DFT results

When vanadium (V, which isn't a vacancy) on Si's site next to interstitial H in 4H-SiC (space group P63mc) (4H polytype, charge -2, spin 1, on the quasi-cubic site of Si, about Cs symmetry, nucleus: Si with 4 C at 1.83 to 1.90 Å, 3.16 Å from the atom with the most spin, mean of 3 alike) is calculated with HSE06 (remark: the isotropic part lacks core polarization), the ²⁹Si isotropic hyperfine coupling constant is -14.5 MHz and the ²⁹Si anisotropic hyperfine parameter b (with A∥ = a + 2b) is -0.66 MHz. We ran HSE06 on a substitutional Zn atom paired with a Cr interstitial defect in Si (charge 0, spin 2, about Cs symmetry, nucleus: Si with 4 Si at 2.33 to 2.36 Å, 4.88 Å from the atom with the most spin) (remark: the isotropic part lacks core polarization) and found that its ²⁹Si isotropic hyperfine coupling constant is -9.28 MHz and its ²⁹Si anisotropic hyperfine parameter b (with A∥ = a + 2b) is -0.74 MHz.